Calculated properties

rev-vdW-DF2 gives a neutral vacancy on the boron sublattice (site 2 of 2) in BN (P-6m2) (36-atom cell) (remark: doubtful: the moment doesn't fit the electron count, so bands are partly filled on this k-mesh) a total spin magnetic moment of the cell of 0.763 μ_B and a maximum site-projected spin moment of 0.157 μ_B. SevenNet-l3i5 (machine-learned potential) gives hafnium at the niobium position in Pt2NbSi3 (Pmc2_1) (1 in 4) a substitution energy E_sub of -0.37 eV.